PET-OMAD-S (machine-learned potential) run on PbS2 (I4/mcm), +3.6% uniaxial strain along [100] finished: energy relative to the unstrained cell = 3.983 meV/atom, uniaxial stress, positive in tension = 1.530 GPa
PET-OMat-S+D3(BJ) (machine-learned potential) run on monoclinic Cu₂ZnSiSSe₃ (Cm, No. 8), biaxially strained by +1.6% in the (001) plane finished: energy relative to the unstrained cell = 2.687 meV/atom, mean in-plane stress, positive in tension = 1.302 GPa
DFT-PBEsol run on orthorhombic ordered Ga₀.₈Al₀.₂Sb (Imm2, No. 44), applied [001]–[010] shear of +4.5% finished: energy relative to the unstrained cell = 7.009 meV/atom, shear stress = 1.731 GPa
DFT-r2SCAN run on tetragonal CsPb₂F₅ (I4/mmm, No. 139), uniaxially strained by -0.8% along [100] finished: energy relative to the unstrained cell = 0.291 meV/atom, uniaxial stress, positive in tension = -0.599 GPa
DFT-r2SCAN run on monoclinic ordered Mo₀.₇₅W₀.₂₅O₃ (Cm, No. 8), (001) in-plane biaxial strain of +2.4%, no out-of-plane cell relaxation finished: energy relative to the unstrained cell = 12.90 meV/atom, mean in-plane stress, positive in tension = 5.520 GPa
DFT-r2SCAN run on monoclinic ordered CdSe₀.₂₅Te₀.₇₅ (Pm, No. 6), (001) in-plane biaxial strain of -1.5%, no out-of-plane cell relaxation finished: energy relative to the unstrained cell = 4.682 meV/atom, mean in-plane stress, positive in tension = -1.535 GPa
DFT-PBEsol run on orthorhombic SiC (I2₁2₁2₁, No. 24), (001) in-plane biaxial strain of +1%, no out-of-plane cell relaxation finished: energy relative to the unstrained cell = 2.746 meV/atom, mean in-plane stress, positive in tension = 4.037 GPa
Hartree-Fock+SOC run on tetragonal ordered In₀.₅Ga₀.₅Te (I4/mcm, No. 140), uniaxially strained by -1% along [100] finished: energy relative to the unstrained cell = 0.185 meV/atom, uniaxial stress, positive in tension = -0.150 GPa
r2SCAN+rVV10 run on hexagonal BN, uniaxially strained by -0.75% along [11̄00] finished: energy relative to the unstrained cell = 1.383 meV/atom, uniaxial stress, positive in tension = -6.711 GPa
DFT-PBEsol run on rhombohedral MgYScHfO₆ (R3, No. 146), (0001) in-plane biaxial strain of -3.6%, no out-of-plane cell relaxation finished: energy relative to the unstrained cell = 43.48 meV/atom, mean in-plane stress, positive in tension = -17.33 GPa
r2SCAN+D3(BJ) run on wurtzite BeO (P6₃mc, No. 186), biaxially strained by -1% in the (101̄0) plane finished: energy relative to the unstrained cell = 2.476 meV/atom, mean in-plane stress, positive in tension = -5.378 GPa
DFT-PBEsol run on tetragonal AlNbO₄ (I4̄m2, No. 119), (001) in-plane biaxial strain of +2%, no out-of-plane cell relaxation finished: energy relative to the unstrained cell = 12.26 meV/atom, mean in-plane stress, positive in tension = 8.618 GPa
PET-OMat-S (machine-learned potential) run on HP-Bi₂O₃, biaxially strained by -1.6% in the (0001) plane finished: energy relative to the unstrained cell = 2.530 meV/atom, mean in-plane stress, positive in tension = -1.599 GPa
r2SCAN+SOC run on monoclinic PbSn₂ZnS₄ (Cm, No. 8), biaxially strained by +3% in the (100) plane finished: energy relative to the unstrained cell = 6.285 meV/atom, mean in-plane stress, positive in tension = 1.256 GPa
PET-OMAD-S (machine-learned potential) run on monoclinic Cd₅ZnSeS₃Te₂ (Cm, No. 8), biaxially strained by -1% in the (010) plane finished: energy relative to the unstrained cell = 1.267 meV/atom, mean in-plane stress, positive in tension = -0.736 GPa
DFT-r2SCAN run on monoclinic CdN₆ (C2, No. 5), uniaxially strained by -1.2% along [100] finished: energy relative to the unstrained cell = 0.210 meV/atom, uniaxial stress, positive in tension = -0.365 GPa
DFT-r2SCAN run on monoclinic Cd₄Zn₂SeS₃Te₂ (C2, No. 5), biaxially strained by -1.5% in the (001) plane finished: energy relative to the unstrained cell = 2.180 meV/atom, mean in-plane stress, positive in tension = -0.884 GPa
r2SCAN+rVV10 run on In3Al2P4Sb (R3m), +1.5% biaxial strain in the (0001) plane finished: energy relative to the unstrained cell = 4.914 meV/atom, mean in-plane stress, positive in tension = 2.066 GPa
AM05 run on delafossite CuAlO₂ (R3̄m, No. 166), uniaxially strained by +2% along [0001] finished: energy relative to the unstrained cell = 6.068 meV/atom, uniaxial stress, positive in tension = 10.09 GPa
DFT-r2SCAN run on arsenopyrite-type IrN₂, uniaxially strained by +1.2% along [010] finished: energy relative to the unstrained cell = 3.291 meV/atom, uniaxial stress, positive in tension = 9.467 GPa
TM run on tetragonal AcCuOTe (P4/nmm, No. 129), biaxially strained by +2% in the (001) plane finished: energy relative to the unstrained cell = 5.311 meV/atom, mean in-plane stress, positive in tension = 2.006 GPa
optB88-vdW run on orthorhombic SiCN₂ (Pmn2₁, No. 31), biaxially strained by +1% in the (001) plane finished: energy relative to the unstrained cell = 2.930 meV/atom, mean in-plane stress, positive in tension = 4.641 GPa
MACE-MPA-0 (machine-learned potential) run on monoclinic In₃Ga₂P₄Sb (Cm, No. 8), applied [100]–[010] shear of +0.75% finished: energy relative to the unstrained cell = 0.108 meV/atom, shear stress = 0.178 GPa
r2SCAN-L run on orthorhombic ordered In₀.₅Al₀.₅N (Pmc2₁, No. 26), biaxially strained by -2.4% in the (010) plane finished: energy relative to the unstrained cell = 15.26 meV/atom, mean in-plane stress, positive in tension = -7.678 GPa